Computed values

formula, symmetry, case, functional, electron work function [eV]
HfNbC2, P-6m2, "(11-20) face, t_film = 9.6 Å", PBE, 3.73